With HSE06, we obtain for holes in strontium hexagallate (SrGa12O19) (space group P6_3/mmc) a peak thermoelectric power factor per relaxation time at 300 K of 14 ×10¹⁰ W/(m K² s), a peak thermoelectric power factor per relaxation time at 600 K of 20 ×10¹⁰ W/(m K² s) and a peak thermoelectric power factor per relaxation time at 900 K of 20 ×10¹⁰ W/(m K² s).
Calculations on HoLiS2 (space group R-3m) with r2SCAN yield a polaronic hole mass of 2.2 m₀.
Calculations on Mg2AgAu (space group P4/mmm) with r2SCAN yield a silver electric field gradient (V_zz) of -0.19 ×10²¹ V/m².
With r2SCAN, we obtain for ScK2Si4O10F (space group I4/m) (300 K) a phononic part of the thermal conductivity for heat flow along the crystallographic a axis of 1.8 W/m-K and a lattice thermal conductivity along [010] of 1.8 W/m-K.